Calculated properties

a mean-field microkinetic model on rev-vdW-DF2 (worse than guessing on published processes) predicts that thermal ALD of PtSi on Si-terminated PtSi(011) (axes b < a < c) from Pt(PF3)4, then SiH4 (doses: 10 Pa for 2 s then 100 Pa for 10 s, with 5 s purges) (remark: this model missed its lab check; growth from the precursor alone may be false; its growth probably isn't truly self-limited; saturation is unsure, as dense layers rebuild the surface; no growth of PtSi; that may be false, as this functional puts deposition too far uphill) has a net Pt atom uptake per ALD cycle at 100 °C of 0.00 atoms/nm², a net Si atom uptake per ALD cycle at 100 °C of 0.00 atoms/nm², a net Pt atom uptake per ALD cycle at 200 °C of 0.095 atoms/nm² and a net Si atom uptake per ALD cycle at 200 °C of 0.095 atoms/nm².